DFT results

We ran GFN1-xTB (tight binding) on Ga4SbP3As2 (Cm) and found that its volume is 24 Å^3/atom. When In₄CsSe₃ (P4/mmm) is calculated with PET-OMAD-S (machine-learned potential), the volume is 33 Å^3/atom.